{"formula": "Ir thermal ALD on Ir(111) with Ir(CH2CHCH2)(CO)3 as the precursor and HCHO as the co-reactant", "case": "doses: 10 Pa for 2 s then 100 Pa for 10 s, with 5 s purges", "xc": "a mean-field microkinetic model on r²SCAN+rVV10//rev-vdW-DF2 (worse than guessing on published processes)", "remark": "this model missed its lab check; the model has no sink for the precursor's carbon, so any that stays limits growth; no growth of Ir, with solid C favoured; that may be false, as this functional puts deposition too far uphill", "net Ir atom uptake per ALD cycle at 100 °C [atoms/nm²]": 0.017}